compound & symmetry & system & theory & remark & result \\
\hline
cubic PdSe2 & - & Lu-for-Pd substitution, 1/8 substitution & DFT-r2SCAN & - & unit-cell edge length a 6.313 Å; avg. dopant–NN distance (6 neighbors) 2.811 Å; relative change in volume per atom 3.742 % \\
Ga2 Mg1 Ti2 & P4/mbm & (100)-oriented surface, film thickness 10.4 Å & DFT-r2SCAN & - & surface formation energy 1.92 J/m^2 \\
Ca1 Ga1 Ge1 Rh3 & P-6m2 & Li-for-Ga substitution, 1/6 substitution & DFT-r2SCAN & - & electronic DOS in a window of about ±0.4 eV centered on the Fermi energy 0.474 states/eV per atom \\
Ca2AgIn & Fm-3m & (110) surface, 10.5 Å film & DFT-PBEsol & - & surface formation energy 0.68 J/m^2 \\
Y3PtZn3Si2 & P-62m & (10-10) surface, 17.6 Å film & DFT-HSE06 & doubtful: it includes the strain energy of another functional's geometry & surface formation energy 1.47 J/m^2 \\
Pt1 Rh2 Sc1 & P4/mmm & Zr-for-Sc substitution, 1/8 substitution & r2SCAN+SOC & - & electronic DOS in a window of about ±0.4 eV centered on the Fermi energy 0.805 states/eV per atom \\
Bi2 Sr3 & P-3m1 & (11-20)-oriented surface, film thickness 11.2 Å & DFT-HSE06 & - & E_vac − E_CBM 2.92 eV \\
O1 Pb1 & I4/m & Cu-for-Pb substitution, 1/12 substitution & r2SCAN+rVV10 & - & total magnetization of the cell 1 Bohr magnetons; largest local magnetic moment (spin contribution) 0.610 Bohr magnetons \\